Crystal	Space group	System	Theory	Remark	Result	expt.
In₂YLa₅N₂	I4/mmm	-	PBEsol	-	lowest optical phonon at the zone centre (negative if imaginary) 38.92 cm⁻¹	-
B₂Al₄P₅As	P3m1	+0.75% biaxial strain in the (0001) plane	PBEsol	-	lowest optical phonon at the zone centre (negative if imaginary) 56.21 cm⁻¹	-
Cu₈Pt₃Ni	P3̄m1	-	PBEsol	-	lowest optical phonon at the zone centre (negative if imaginary) 85.64 cm⁻¹	-
ordered Cd₀.₂Zn₀.₈S	R3m	-	PBEsol	-	lowest optical phonon at the zone centre (negative if imaginary) 38.36 cm⁻¹; mean electronic relative permittivity 6.160; long-wavelength refractive index (mean over directions) 2.482	Cd0.2Zn0.8S (alloy): electronic permittivity = 5.1 (infrared reflection)
BaWS4	I41/a	-	PBE0+SOC	-	lowest optical phonon at the zone centre (negative if imaginary) 10.13 cm⁻¹	-
YNi3Zn2	Cmmm	-	PBEsol	-	lowest optical phonon at the zone centre (negative if imaginary) 94.54 cm⁻¹; electron-phonon coupling constant λ 0.303; electrons' mean free path at 300 K 7.067 nm	-
MgTe (magnesium telluride)	Pmmn	-	PBEsol	-	lowest optical phonon at the zone centre (negative if imaginary) 26.27 cm⁻¹	-
Ga₂Cu₂CaSr	P3̄m1	-	HSE06	-	lowest optical phonon at the zone centre (negative if imaginary) 73.22 cm⁻¹	-
Cd4Al	Immm	-	PBEsol	-	lowest optical phonon at the zone centre (negative if imaginary) 45.33 cm⁻¹	-
Al₂InFe	I4/mmm	-	r2SCAN	doubtful	lowest optical phonon at the zone centre (negative if imaginary) 106.7 cm⁻¹	-
Ba4Cu	Pm-3m	-	r2SCAN	-	lowest optical phonon at the zone centre (negative if imaginary) 38.17 cm⁻¹	-
Cu3Au-type Mn₃Ge	-	-	PBEsol	-	lowest optical phonon at the zone centre (negative if imaginary) 183.2 cm⁻¹	-